C14H8Se2 [Pbca, no. 61], at 4 GPa / r2SCAN+rVV10 / hole conductivity effective mass (directional harmonic mean): 0.953 m_0